Calculated properties

| Formula | Symmetry | System | Method | Remark | Result |
|---|---|---|---|---|---|
| ordered PbS0.25Se0.25Te0.5 | #156 | - | r²SCAN | - | volume 39.0 Å³/atom |
| ordered Ta0.5Nb0.5Cr2C2N | #44 | - | GGA-PBEsol | - | volume 9.0 Å³/atom |
| TaRhSn | F-43m | - | QSGW | - | theoretical bandgap 1.54 eV |
| MgZn3Se2Te2 | P3m1 | -3.6% biaxial strain in the (0001) plane, other dimensions held | HSE | without LO-TO splitting | top zone-centre optical mode 336 cm^-1 |
| ordered Ga0.25Al0.75Sb0.75As0.25 | #160 | - | GGA-PBEsol | - | volume 27.4 Å³/atom |
| indium gallium aluminum phosphide (InGa3Al2P6) | #25 | - | r2SCAN+rVV10 | - | theoretical min. direct gap 1.649 eV |
| Y-Zn compound YZn2 | #74 | - | r²SCAN | - | incompressibility 73 GPa |
| yttrium iridium copper carbide (Y2IrCuC) | #123 | - | PET-OMat-S (machine-learned potential) | - | incompressibility 116 GPa |
| Hf-Pt compound Hf3Pt2 | #164 | - | rev-vdW-DF2 | - | theoretical bandgap 0.00 eV |
| Mg-Rh compound MgRh5 | #189 | - | r2SCAN+D3(BJ) | - | volume 13.9 Å³/atom |
| ordered Sr0.5Ca0.5W0.5Mo0.5O4 | #82 | - | HSE | without LO-TO splitting | top zone-centre optical mode 948 cm^-1 |
| Nb-Co-Ir compound Nb10CoIr | #12 | - | HSE12s | - | volume 16.8 Å³/atom |
| Cd2Mn3SSe4 | #160 | - | GGA-PBEsol | not the ground state | volume 25.3 Å³/atom |
| CdAlPSe | #160 | - | HSE | - | electron band mass 0.15 m_e |
| ordered Na0.5Li0.5BeSb | #164 | - | optB86b-vdW | - | theoretical min. direct gap 1.667 eV |
| KGeO6I | #149 | - | OFR2 | - | theoretical min. direct gap 2.866 eV |
| MgBe5S2Te4 | #156 | -1.5% uniaxial strain along [0001] | PBEsol+D3(BJ) | - | strain energy 1.999 meV per atom; uniaxial stress σ (positive in tension) -2.072 GPa |
| calcium vanadium oxide (CaV2O6) | #12 | - | B3PW91 | - | theoretical bandgap 4.69 eV |
| TiSi3C4 | P3m1 | +1.6% uniaxial strain along [1-100] | HSE | - | theoretical bandgap 1.67 eV |
| yttrium ruthenium rhodium carbide (YRuRh2C) | #123 | - | GGA-PBEsol | - | incompressibility 228 GPa |
| ordered InP0.2As0.8 | #119 | - | HSE | - | theoretical min. direct gap 0.533 eV |
| Ru-Al compound Ru5Al | #187 | - | r²SCAN | - | ρ(300 K) 13.2 micro-ohm cm |
| GeSi6C | #156 | +1.5% biaxial strain in the (0001) plane | PET-MAD-S 1.6 (machine-learned potential) | - | volume 18.4 Å³/atom |
| iron platinum fluoride (FePtF6) | #148 | - | r²SCAN | - | volume 12.8 Å³/atom |